DFT results

[r²SCAN] ZrV₄Mo₅ (P4/mmm, tetragonal): spectral width of the hyperbolic regime = 0.00 eV, average imaginary part of the interband relative permittivity (800–2500 nm) = 49
[r²SCAN] Sc2NiZn16 (R3m): spectral width of the hyperbolic regime = 0.00 eV, average imaginary part of the interband relative permittivity (800–2500 nm) = 49
[r²SCAN] CaAu₆Zn₆ (P6/mmm, hexagonal): spectral width of the hyperbolic regime = 0.00 eV, average imaginary part of the interband relative permittivity (800–2500 nm) = 63
[r²SCAN] Mg₃Au₂Ga₂ (Cmmm, orthorhombic): spectral width of the hyperbolic regime = 0.00 eV, average imaginary part of the interband relative permittivity (800–2500 nm) = 47
[r²SCAN] SrLa₂Pt (R3m, rhombohedral): spectral width of the hyperbolic regime = 0.00 eV, average imaginary part of the interband relative permittivity (800–2500 nm) = 33
[r²SCAN] Mg₃Au₄Ge (R3̄m, rhombohedral): spectral width of the hyperbolic regime = 0.00 eV, average imaginary part of the interband relative permittivity (800–2500 nm) = 53
[r²SCAN] Y3Sc2Rh3 (Cmcm): spectral width of the hyperbolic regime = 0.00 eV, average imaginary part of the interband relative permittivity (800–2500 nm) = 39
[r²SCAN] NaLaCu₂P₂ (P3̄m1, trigonal): spectral width of the hyperbolic regime = 0.10 eV, average imaginary part of the interband relative permittivity (800–2500 nm) = 3.6
[r2SCAN+U] Ca₂NiCoO₆ (I4/m, tetragonal): spectral width of the hyperbolic regime = 0.00 eV, average imaginary part of the interband relative permittivity (800–2500 nm) = 16
[r²SCAN] Yb2In (Pnma): spectral width of the hyperbolic regime = 0.00 eV, average imaginary part of the interband relative permittivity (800–2500 nm) = 32
[r²SCAN] Mg₇Ga₂Al₂ (P1̄, triclinic): spectral width of the hyperbolic regime = 0.00 eV, average imaginary part of the interband relative permittivity (800–2500 nm) = 65
[r²SCAN] Nb₃Ni₂Pt₃ (Immm, orthorhombic): spectral width of the hyperbolic regime = 0.00 eV, average imaginary part of the interband relative permittivity (800–2500 nm) = 49
[r²SCAN] Sc₂Cu₄As₅ (I4/mmm, tetragonal): spectral width of the hyperbolic regime = 0.00 eV, average imaginary part of the interband relative permittivity (800–2500 nm) = 29
[r²SCAN] TiMo₅ (Cmmm, orthorhombic): spectral width of the hyperbolic regime = 0.00 eV, average imaginary part of the interband relative permittivity (800–2500 nm) = 43
[r²SCAN] SrCuZnGa (R3m): spectral width of the hyperbolic regime = 0.00 eV, average imaginary part of the interband relative permittivity (800–2500 nm) = 26
[r²SCAN] Ca₂Pd₃ZnGa₄ (P4̄m2, tetragonal): spectral width of the hyperbolic regime = 0.00 eV, average imaginary part of the interband relative permittivity (800–2500 nm) = 40